DFT results

| Compound | Space group | Theory | Cell volume per atom [Å^3/atom] |
|---|---|---|---|
| Ba2AlSn3 | Cm | r2SCAN | 34.4 |